First-principles data

Y6CoSn2 (space group P31m) was studied in DFT (LDA), where its density of states within about 0.4 eV of the Fermi level equals 1.284 states/eV per atom.
Within HISS, a Ni dopant on a Co site (Ni(Co)) (site 3 of 3) in Co3PtAl4 (space group P4/mmm) (1 in 12) is found to have a density of states within about 0.4 eV of the Fermi level of 0.203 states/eV per atom.
Hf3Pt2NiAl3 (space group P31m) was studied in rSCAN, where its density of states within about 0.4 eV of the Fermi level equals 0.325 states/eV per atom.
Within MS-PBEl, ordered Ca4As2.5P0.5 (space group I-4) is found to have a density of states within about 0.4 eV of the Fermi level of 0.643 states/eV per atom.
Within DFT-r2SCAN, a Mg dopant on a Zn site (Mg(Zn)) in Zr3Zn4Se (space group I4/mcm) (1 in 16) is found to have a density of states within about 0.4 eV of the Fermi level of 0.478 states/eV per atom.
Within DFT-PBEsol, RuRhPtAl3 (space group Amm2) is found to have a density of states within about 0.4 eV of the Fermi level of 0.231 states/eV per atom.
Within DFT-HSE06, a neutral Ag vacancy defect (v(Ag)) in ScPd9Ag2 (space group P4/mmm) (24-atom cell) is found to have a density of states within about 0.4 eV of the Fermi level of 0.610 states/eV per atom.
Within DFT-r2SCAN, Ba2EuCu6Al3 (space group C2/m) (remark: doubtful) is found to have a density of states within about 0.4 eV of the Fermi level of 0.874 states/eV per atom.
Within HISS, NbW3Se6Te2 (space group Pm) is found to have a density of states within about 0.4 eV of the Fermi level of 0.179 states/eV per atom.
Sr5As3 (space group P6_3/mcm) was studied in SOGGA, where its density of states within about 0.4 eV of the Fermi level equals 0.280 states/eV per atom.
Sc4ZrTaCo6 (space group I4/mmm) was studied in DFT (LDA), where its density of states within about 0.4 eV of the Fermi level equals 0.887 states/eV per atom, its spin polarisation near the Fermi level equals 2.52 % and its largest spin moment on one atom equals 0.340 μB.
Ba4ZrTaRu2O12 (space group R-3m) was studied in DFT-r2SCAN, where its density of states within about 0.4 eV of the Fermi level equals 0.225 states/eV per atom, its spin polarisation near the Fermi level equals -99.10 % and its largest spin moment on one atom equals 0.950 μB.
Within DFT-r2SCAN, a Zr dopant on a Ti site (Zr(Ti)) in Ti6Al2N (space group Fm-3m) (1 in 24) (remark: doubtful: the cells may differ in a second way, such as a distortion that only some of them made, so their differences needn't come from the stated change) is found to have a density of states within about 0.4 eV of the Fermi level of 0.935 states/eV per atom.
Within DFT-PBEsol, WCo (space group P63/mmc) is found to have a density of states within about 0.4 eV of the Fermi level of 0.926 states/eV per atom.
Within vdW-DF-cx, a N dopant on a S site (N(S)) (site 1 of 3) in Ta4MoS3Se7 (space group Cm) (1 in 9) is found to have a density of states within about 0.4 eV of the Fermi level of 0.514 states/eV per atom.
A neutral Ga vacancy defect (v(Ga)) in CaIrGaAl (space group R3m) (52-atom cell) was studied in r2SCAN+SOC, where its density of states within about 0.4 eV of the Fermi level equals 0.404 states/eV per atom.
ScCr5 (space group C2/m) was studied in MS-PBEl, where its density of states within about 0.4 eV of the Fermi level equals 0.929 states/eV per atom.
Ru2GaB (space group P2_1/m) was studied in DFT-HSE06, where its density of states within about 0.4 eV of the Fermi level equals 0.260 states/eV per atom.
A neutral interstitial N atom (N(i)) in Y2Pt8P (space group Cm) (33-atom cell) was studied in DFT-PBEsol, where its density of states within about 0.4 eV of the Fermi level equals 0.441 states/eV per atom.
Within DFT-r2SCAN, Nb4N5 (space group I4/m) is found to have a density of states within about 0.4 eV of the Fermi level of 0.226 states/eV per atom.
Al substituting for Zn (4-fold site) in Sr3Cu3Zn8 (space group Immm) (12.5% Al) was studied in HISS, where its density of states within about 0.4 eV of the Fermi level equals 0.324 states/eV per atom.
A neutral Pd vacancy defect (v(Pd)) (site 2 of 4) in Sr2Pd3AsP2 (space group Immm) (32-atom cell) was studied in rev-vdW-DF2, where its density of states within about 0.4 eV of the Fermi level equals 0.361 states/eV per atom.
Within MS0, Ga substituting for Au in YAuAl (space group Pnma) (1 in 8) is found to have a density of states within about 0.4 eV of the Fermi level of 0.482 states/eV per atom.
Within DFT-HSE06, WP2 (space group C2/m) is found to have a density of states within about 0.4 eV of the Fermi level of 0.207 states/eV per atom.
Ag4BiSb (space group F-43m) was studied in DFT-PBEsol (remark: doubtful), where its density of states within about 0.4 eV of the Fermi level equals 0.397 states/eV per atom.
Ni5Ga6 (space group C2/m) was studied in DFT-r2SCAN, where its density of states within about 0.4 eV of the Fermi level equals 0.401 states/eV per atom.
Ti6O2N (space group P4_2/mnm) was studied in DFT-HSE06, where its density of states within about 0.4 eV of the Fermi level equals 0.407 states/eV per atom.
Within rMS-RPBEl, VSiC2 (space group P3m1) is found to have a density of states within about 0.4 eV of the Fermi level of 0.329 states/eV per atom.
Within DFT-PBEsol, an Au dopant on a Zn site (Au(Zn)) in Rh2NiZn4 (space group I4/mmm) (1 in 16) is found to have a density of states within about 0.4 eV of the Fermi level of 0.332 states/eV per atom.
A neutral As antisite on the Ga site (As(Ga)) (site 2 of 2) in Ga2NAs (space group Pmc2_1) (32-atom cell) was studied in DFT-PBEsol, where its density of states within about 0.4 eV of the Fermi level equals 0.045 states/eV per atom.
Ba2Zn3In2 (space group C2/m) was studied in DFT-HSE06, where its density of states within about 0.4 eV of the Fermi level equals 0.600 states/eV per atom.
A S dopant on a C site (S(C)) in rock-salt NbC (space group Fm-3m) (1 in 27) was studied in r2SCAN+D3(BJ)-ATM, where its density of states within about 0.4 eV of the Fermi level equals 0.358 states/eV per atom.